DFT (PBEsol) predicts that a lone molybdenum atom on rhodium (111) carrying 25% of a monolayer of nitrogen (remark: not checked against measurements; the search for paths was incomplete; the added element's arrangement is assumed) has an E<sub>a</sub> for hopping along the fast-diffusion direction of 1.062 eV.
rev-vdW-DF2 gives a single silicon adatom supported on monolayer HfSe<sub>2</sub> in the 1T phase (remark: the same calculation in r2SCAN+rVV10 missed its lab check on barriers) an E<sub>a</sub> for hopping along the fast-diffusion direction of 0.553 eV.
DFT (PBEsol) gives a single Na atom adsorbed on monolayer WSe<sub>2</sub> (remark: the same calculation in r2SCAN+rVV10 missed its lab check on barriers) an E<sub>a</sub> for hopping along the fast-diffusion direction of 0.057 eV.
DFT (PBEsol) predicts that an adsorbed Ti monomer on compressively strained Ag(111) (1.5%, biaxial) (remark: not checked against measurements) has an E<sub>a</sub> for hopping along the fast-diffusion direction of 0.021 eV.
r2SCAN+rVV10 predicts that a vanadium adatom on platinum (111) (remark: this method missed its lab check on barriers; functionals disagree on its spin) has an E<sub>a</sub> for hopping along the fast-diffusion direction of 0.212 eV.
r2SCAN+rVV10 predicts that a single Bi adatom on diamond(111), with one H on each top C atom (remark: this method missed its lab check on barriers; a barrier under about 0.01 eV isn't resolved) has an E<sub>a</sub> for hopping along the fast-diffusion direction of 0.000 eV.
DFT (PBEsol) gives an isolated Mo adatom on Al(111) with 25% Si in the top layer (remark: not checked against measurements; the adatom is metastable, as it's lower once it enters or rearranges the surface; the added element's arrangement is assumed) an E<sub>a</sub> for hopping along the fast-diffusion direction of 1.271 eV and an energy barrier for the exchange mechanism with a surface atom of 0.171 eV.
RPBE gives an Au monomer on bare NiAl(110) (remark: the same calculation in r2SCAN+rVV10 missed its lab check on barriers) an E<sub>a</sub> for hopping along the fast-diffusion direction of 0.236 eV.
HSE06//r2SCAN+rVV10 gives a single carbon adatom supported on monolayer ZrS<sub>2</sub> in the 1T phase (remark: the same calculation in r2SCAN+rVV10 missed its lab check on barriers; the adatom is metastable, as it's lower once it enters or rearranges the surface; it may sink or react before it hops) an E<sub>a</sub> for hopping along the fast-diffusion direction of 1.563 eV.
DFT (PBEsol) gives a single Ir adatom on monolayer h-BN under 1.5% of biaxial tension (remark: the same calculation in r2SCAN+rVV10 missed its lab check on barriers; functionals disagree on its spin) an E<sub>a</sub> for hopping along the fast-diffusion direction of 0.314 eV.
r2SCAN+rVV10 gives a bismuth adatom on titanium (0001) (remark: this method missed its lab check on barriers) an E<sub>a</sub> for hopping along the fast-diffusion direction of 0.049 eV.
RPBE gives a single Rh adatom on Mo(211) (remark: the same calculation in r2SCAN+rVV10 missed its lab check on barriers) an E<sub>a</sub> for hopping along the fast-diffusion direction of 0.388 eV, an adatom migration barrier for hopping in the second most favorable direction of 1.353 eV and an energy barrier for the exchange mechanism with a surface atom of 1.408 eV.
DFT (PBEsol) predicts that a single V adatom on 4H-SiC(0001), with one H on each top Si atom (remark: the same calculation in r2SCAN+rVV10 missed its lab check on barriers) has an E<sub>a</sub> for hopping along the fast-diffusion direction of 0.353 eV.
DFT (PBEsol) gives a lone cobalt atom on copper (100) carrying 25% of a monolayer of sulfur (remark: not checked against measurements; the added element's arrangement is assumed) an E<sub>a</sub> for hopping along the fast-diffusion direction of 1.321 eV.
r2SCAN+rVV10 gives an adsorbed Au monomer on compressively strained Ir(111) (3%, biaxial) (remark: not checked against measurements) an E<sub>a</sub> for hopping along the fast-diffusion direction of 0.150 eV.
r2SCAN+rVV10 gives a hafnium adatom on niobium (110) (remark: this method missed its lab check on barriers) an E<sub>a</sub> for hopping along the fast-diffusion direction of 0.263 eV.